{"formula": "amorphous In-Ga-Zn-O (In:Ga:Zn = 4:2:3)", "case": "In atom (bonded to 5 O; to 6 O without the defect; 2.46 Å from the defect) at an O vacancy holding two H (charge +2; as one H on metal and a hydroxyl; the missing O was bonded to 1 In, 1 Ga and 2 Zn; nearest metals Ga at 1.8 Å, Zn at 2.1 Å, In at 2.5 Å, Zn at 2.9 Å and Zn at 3.5 Å)", "xc": "r2SCAN", "remark": "such values missed their lab check, which had only other elements; a learned potential made the glass", "nuclear quadrupole interaction constant C_Q(¹¹⁵In) [MHz]": 272, "η_Q": 0.82}
{"formula": "amorphous InGaZnO4", "case": "In atom (bonded to 5 O; 2.48 Å from the defect) at interstitial H (charge -1; as a hydroxyl; nearest metals In at 2.5 Å, In at 2.5 Å, In at 2.6 Å, Zn at 2.9 Å and Ga at 3.1 Å)", "xc": "r2SCAN", "remark": "such values missed their lab check, which had only other elements; a learned potential made the glass; metals trap two of the electrons, and in HSE06 such forms are almost never as stable as charge +1; includes a lasting rearrangement of the glass; the sign means little, as η is near 1", "nuclear quadrupole interaction constant C_Q(¹¹⁵In) [MHz]": 307, "η_Q": 0.95}
{"formula": "amorphous In-Ga-Zn-O (In:Ga:Zn = 1:1:2)", "case": "In atom (bonded to 6 O at 2.11 to 2.48 Å), quenched structure 6, no defects", "xc": "LAK on r²SCAN geometries", "remark": "such values missed their lab check, which had only other elements; a learned potential made the glass", "nuclear quadrupole interaction constant C_Q(¹¹⁵In) [MHz]": 200}
{"formula": "amorphous In-Ga-Zn oxide (In:Ga:Zn = 10:1:1)", "case": "In atom (bonded to 5 O; 2.70 Å from the defect) at an O vacancy (charge 0; the missing O was bonded to 4 In; nearest metals In at 1.7 Å, In at 2.3 Å, In at 2.6 Å, In at 2.7 Å and Ga at 3.4 Å)", "xc": "r2SCAN", "remark": "such values missed their lab check, which had only other elements; a learned potential made the glass; it may ionize in a larger cell", "nuclear quadrupole interaction constant C_Q(¹¹⁵In) [MHz]": 364, "η_Q": 0.08}
{"formula": "amorphous In2O3", "case": "In atom (bonded to 5 O at 2.06 to 2.33 Å), quenched structure 1, no defects", "xc": "LAK on r²SCAN geometries", "remark": "such values missed their lab check, which had only other elements; a learned potential made the glass", "nuclear quadrupole interaction constant C_Q(¹¹⁵In) [MHz]": 102}
{"formula": "amorphous In-Ga-Zn oxide (In:Ga:Zn = 3:1:1)", "case": "In atom (bonded to 5 O; to 6 O without the defect; 3.75 Å from the defect) at an O vacancy holding two H (charge +2; as one H on metal and a hydroxyl; the missing O was bonded to 3 In and 1 Ga; nearest metals Ga at 1.7 Å, In at 2.3 Å, In at 2.6 Å, In at 2.9 Å and In at 3.3 Å)", "xc": "HSE06 on r²SCAN geometries", "remark": "such values missed their lab check, which had only other elements; a learned potential made the glass", "nuclear quadrupole interaction constant C_Q(¹¹⁵In) [MHz]": 225}
{"formula": "amorphous oxide of In and Ga in the atomic ratio 1:1", "case": "In atom (bonded to 6 O at 2.11 to 2.29 Å), quenched structure 4, no defects", "xc": "r2SCAN", "remark": "such values missed their lab check, which had only other elements; a learned potential made the glass; the sign means little, as η is near 1", "nuclear quadrupole interaction constant C_Q(¹¹⁵In) [MHz]": -175, "η_Q": 0.94}
{"formula": "amorphous oxide of In and Zn in the atomic ratio 2:1", "case": "In atom (bonded to 5 O at 2.10 to 2.18 Å), quenched structure 2, no defects", "xc": "HSE06 on r²SCAN geometries", "remark": "such values missed their lab check, which had only other elements; a learned potential made the glass", "nuclear quadrupole interaction constant C_Q(¹¹⁵In) [MHz]": -113}
{"formula": "amorphous oxide of In and Ga in the atomic ratio 1:5", "case": "In atom (bonded to 6 O; 2.47 Å from the defect) at interstitial H (charge -1; as H on metal; nearest metals Ga at 1.6 Å, In at 2.5 Å, Ga at 3.0 Å, Ga at 3.2 Å and Ga at 3.5 Å)", "xc": "HSE06 on r²SCAN geometries", "remark": "such values missed their lab check, which had only other elements; a learned potential made the glass; usually not the lowest form at this charge", "nuclear quadrupole interaction constant C_Q(¹¹⁵In) [MHz]": 117}
{"formula": "amorphous In-Ga-Zn-O (In:Ga:Zn = 3:1:2)", "case": "In atom (bonded to 6 O at 2.14 to 2.32 Å), quenched structure 6, no defects", "xc": "r2SCAN", "remark": "such values missed their lab check, which had only other elements; a learned potential made the glass", "nuclear quadrupole interaction constant C_Q(¹¹⁵In) [MHz]": -129, "η_Q": 0.28}
{"formula": "amorphous In-Ga oxide (In:Ga = 3:1)", "case": "In atom (bonded to 6 O at 2.08 to 2.24 Å), defect-free, quenched sample 3", "xc": "HSE06 on r²SCAN geometries", "remark": "such values missed their lab check, which had only other elements; a learned potential made the glass", "nuclear quadrupole interaction constant C_Q(¹¹⁵In) [MHz]": -194}
{"formula": "amorphous In-Ga-Zn oxide (In:Ga:Zn = 4:1:1)", "case": "In atom (bonded to 5 O; 2.47 Å from the defect) at an O vacancy holding two H (charge +2; as one H on metal and a hydroxyl; the missing O was bonded to 3 In and 1 Zn; nearest metals Zn at 1.9 Å, In at 2.1 Å, In at 2.2 Å, In at 2.4 Å and In at 3.6 Å)", "xc": "HSE06 on r²SCAN geometries", "remark": "such values missed their lab check, which had only other elements; a learned potential made the glass; the sign means little, as η is near 1", "nuclear quadrupole interaction constant C_Q(¹¹⁵In) [MHz]": -256}
{"formula": "amorphous In-Ga oxide (In:Ga = 2:1)", "case": "In atom (bonded to 5 O at 2.08 to 2.24 Å), defect-free, quenched sample 1", "xc": "HSE06 on r²SCAN geometries", "remark": "such values missed their lab check, which had only other elements; a learned potential made the glass", "nuclear quadrupole interaction constant C_Q(¹¹⁵In) [MHz]": 205}
{"formula": "amorphous oxide of In and Zn in the atomic ratio 1:2", "case": "In atom (bonded to 5 O; 3.83 Å from the defect) at an O vacancy holding one H (charge +1; as H on metal; the missing O was bonded to 1 In and 2 Zn; nearest metals Zn at 1.9 Å, In at 2.0 Å, Zn at 2.0 Å, In at 3.2 Å and Zn at 3.3 Å)", "xc": "r2SCAN", "remark": "such values missed their lab check, which had only other elements; a learned potential made the glass", "nuclear quadrupole interaction constant C_Q(¹¹⁵In) [MHz]": -194, "η_Q": 0.77}
{"formula": "amorphous In-Ga-Zn-O (In:Ga:Zn = 2:1:1)", "case": "In atom (neighbours O at 2.10, 2.12, 2.12, 2.23, 2.42 and 2.52 Å; nearest metal Zn at 3.27 Å; 3.18 Å from the defect) at interstitial H (charge +1; as a hydroxyl; nearest metals Zn at 2.5 Å, In at 2.7 Å, In at 2.8 Å, In at 3.2 Å and In at 3.2 Å)", "xc": "r2SCAN", "remark": "such values missed their lab check, which had only other elements; a learned potential made the glass", "nuclear quadrupole interaction constant C_Q(¹¹⁵In) [MHz]": -127, "η_Q": 0.77}
{"formula": "amorphous oxide of In and Ga in the atomic ratio 1:2", "case": "In atom (bonded to 6 O at 2.11 to 2.38 Å), quenched structure 2, no defects", "xc": "HSE06 on r²SCAN geometries", "remark": "such values missed their lab check, which had only other elements; a learned potential made the glass; the sign means little, as η is near 1", "nuclear quadrupole interaction constant C_Q(¹¹⁵In) [MHz]": -173}
{"formula": "amorphous In-Ga-Zn oxide (In:Ga:Zn = 5:1:6)", "case": "In atom (bonded to 5 O; 3.90 Å from the defect) at an O vacancy (charge +2; the missing O was bonded to 1 In, 1 Ga and 1 Zn; nearest metals Zn at 2.4 Å, Ga at 2.7 Å, In at 2.8 Å, Zn at 3.2 Å and Zn at 3.3 Å)", "xc": "HSE06 on r²SCAN geometries", "remark": "such values missed their lab check, which had only other elements; a learned potential made the glass", "nuclear quadrupole interaction constant C_Q(¹¹⁵In) [MHz]": -273}
{"formula": "amorphous oxide of In and Zn in the atomic ratio 1:1", "case": "In atom (neighbours O at 2.01, 2.08, 2.27 and 2.28 Å; H at 1.87 Å; nearest metal Zn at 2.99 Å; 1.87 Å from the defect) at an O vacancy holding one H (charge +1; as H on metal; the missing O was bonded to 4 In; nearest metals In at 2.1 Å, In at 2.2 Å, In at 2.2 Å, In at 2.4 Å and Zn at 3.5 Å)", "xc": "LAK on r²SCAN geometries", "remark": "such values missed their lab check, which had only other elements; a learned potential made the glass; the sign means little, as η is near 1", "nuclear quadrupole interaction constant C_Q(¹¹⁵In) [MHz]": -236, "η_Q": 0.93}
{"formula": "amorphous In-Ga-Zn-O (In:Ga:Zn = 2:2:1)", "case": "In atom (bonded to 6 O; 2.63 Å from the defect) at interstitial H (charge -1; as a hydroxyl; nearest metals In at 2.6 Å, In at 2.8 Å, In at 2.9 Å, Ga at 3.0 Å and In at 3.1 Å)", "xc": "HSE06 on r²SCAN geometries", "remark": "such values missed their lab check, which had only other elements; a learned potential made the glass; the structure isn't a minimum in HSE06; metals trap two of the electrons, and in HSE06 such forms are almost never as stable as charge +1; includes a lasting rearrangement of the glass", "nuclear quadrupole interaction constant C_Q(¹¹⁵In) [MHz]": 240}
{"formula": "amorphous In-Ga-Zn-O (In:Ga:Zn = 3:2:1)", "case": "In atom (neighbours O at 2.12, 2.15, 2.21 and 2.28 Å; H at 1.73 Å; nearest metal In at 3.28 Å; 1.73 Å from the defect) at interstitial H (charge -1; as H on metal; nearest metals In at 1.7 Å, Zn at 2.8 Å, In at 3.1 Å, Ga at 3.2 Å and Ga at 3.2 Å)", "xc": "LAK on r²SCAN geometries", "remark": "such values missed their lab check, which had only other elements; a learned potential made the glass; usually not the lowest form at this charge; the sign means little, as η is near 1", "nuclear quadrupole interaction constant C_Q(¹¹⁵In) [MHz]": 468, "η_Q": 0.94}
{"formula": "amorphous oxide of In and Zn in the atomic ratio 1:5", "case": "In atom (bonded to 5 O; 3.91 Å from the defect) at interstitial H (charge -1; as H on metal; nearest metals Zn at 1.7 Å, Zn at 1.7 Å, In at 2.7 Å, In at 3.0 Å and Zn at 3.0 Å)", "xc": "HSE06 on r²SCAN geometries", "remark": "such values missed their lab check, which had only other elements; a learned potential made the glass; usually not the lowest form at this charge", "nuclear quadrupole interaction constant C_Q(¹¹⁵In) [MHz]": 109}
{"formula": "amorphous In-Ga-Zn oxide (In:Ga:Zn = 2:1:2)", "case": "In atom (bonded to 6 O; 2.96 Å from the defect) at an O vacancy holding two H (charge +2; as one H on metal and a hydroxyl; the missing O was bonded to 2 In, 1 Ga and 1 Zn; nearest metals Zn at 1.9 Å, In at 2.2 Å, Ga at 2.4 Å, In at 2.6 Å and Zn at 3.2 Å)", "xc": "HSE06 on r²SCAN geometries", "remark": "such values missed their lab check, which had only other elements; a learned potential made the glass", "nuclear quadrupole interaction constant C_Q(¹¹⁵In) [MHz]": 152}
{"formula": "amorphous In-Zn oxide (In:Zn = 5:1)", "case": "In atom (bonded to 4 O; to 5 O without the defect; 2.52 Å from the defect) at an O vacancy (charge 0; the missing O was bonded to 3 In; nearest metals In at 1.9 Å, In at 2.5 Å, In at 2.5 Å, In at 3.1 Å and In at 3.3 Å)", "xc": "r2SCAN", "remark": "such values missed their lab check, which had only other elements; a learned potential made the glass; it may ionize in a larger cell", "nuclear quadrupole interaction constant C_Q(¹¹⁵In) [MHz]": 621, "η_Q": 0.45}
{"formula": "amorphous In-Ga-Zn oxide (In:Ga:Zn = 1:3:6)", "case": "In atom (bonded to 5 O at 2.08 to 2.63 Å), defect-free, quenched sample 2", "xc": "LAK on r²SCAN geometries", "remark": "such values missed their lab check, which had only other elements; a learned potential made the glass", "nuclear quadrupole interaction constant C_Q(¹¹⁵In) [MHz]": 240}